We ran ωB97X-D3(BJ) on the transition state of the gas-phase oxidative addition Ru(cod)(CO)2 + CH3CH2I → Ru(C2H5)(cod)I(CO)2 (singlet path; cod: 1,5-cyclooctadiene) and found that its distance between the C and I atoms of the bond being broken is 2.50 Å, its Mayer bond order (MBO) of the C–I bond being broken is 0.61, its bond-forming Ru···C distance is 2.78 Å, its BO_Mayer(Ru–C) of the forming bond is 0.30, its bond-forming Ru···I distance is 2.77 Å and its BO_Mayer(Ru–I) of the forming bond is 0.57.